{"formula": "bare W(110) versus amorphous SiO2 with 4.1 OH per nm²", "case": "initial uptake of (cyclopentadienyl)tris(dimethylamido)hafnium after the inhibitor N,N-dimethylaniline (100 Pa; a full layer wherever it stays), precursor at 10 Pa", "xc": "transition-state theory on r²SCAN+rVV10 (no better than guessing on published processes)", "remark": "this method missed its lab check on sticking probabilities; first steps on ideal surfaces, not a film's selectivity; one patch of a glass that a learned potential made; the slab has a lower form; this approach missed its lab check on selectivity; uptake on W(110) is rough", "log10(R_W(110)/R_SiO₂) for uptake at 150 °C": -19.3, "log10(R_W(110)/R_SiO₂) for uptake at 250 °C": -17.7, "log10(R_W(110)/R_SiO₂) for uptake at 350 °C": -16.6}